Computed values

r²SCAN+U run on BaSrNiWO6 in F-43m, neutral Ni vacancy, Ni-rich finished: energy of formation = 4.87 eV
r²SCAN+rVV10 run on YCu2Te3 in C2/m, #12, neutral copper vacancy, Cu-rich conditions finished: energy of formation = 0.55 eV